First-principles data

At the DFT (r2SCAN) level, K2Mn2SbP (P4mm, no. 99) shows a m*_DOS,e of 0.94 m0, a minimum directional electron effective mass of 0.93 m0, a m*e along the heaviest axis of 1.14 m0, a splitting between the lowest and next conduction bands at the conduction band minimum of 0.23 eV, a density of states effective mass of holes mdh of 2.38 m0 and a hole effective mass in the lightest direction of 0.43 m0. According to HSE06, on the structure from r2SCAN, of the electrons alone, at long wavelengths, Rb2TiO3 (rubidium metatitanate) (Cmcm, no. 63) has a refractive index n (HSE06) of 1.757 and a birefringence at the HSE06 level of 0.134. According to DFT (r2SCAN), Zr5Sb3Se (P63/mcm, no. 193) has a formation enthalpy of -1.0 eV/atom. According to hybrid DFT (HSE06), LiGaSi2N4 (I-4, no. 82) has a calculated energy band gap of 4.6 eV. At the DFT (r2SCAN) level, RbInMo2O8 (rubidium indium molybdate) (R-3, no. 148) (temperature: 300) shows a four-phonon contribution to the total scattering rate of heat-carrying phonons at 300 K (BTE, r2SCAN) of 29 % and a phonon mean-free-path at a normalised accumulated thermal conductivity of 0.5 at 300 K (Peierls–Boltzmann equation, r²SCAN) of 3.3 nm. At the hybrid DFT (HSE06) level, LaV3O9 (P21/m, no. 11) shows a calculated minimum direct band gap of 4.22 eV. At the DFT (r2SCAN) level, ZnV2O6 (zinc metavanadate) (Pbcn, no. 60) shows a formation enthalpy of -2.3 eV/atom. According to DFT (r2SCAN), Rb2NbO3F (I4mm, no. 107) has a formation enthalpy of -2.8 eV/atom.